DFT results

* ZrSiC2 (11-20) in R3m, film 4.9 angstroms in thickness: HSE06 calculated smallest direct gap 0.507 eV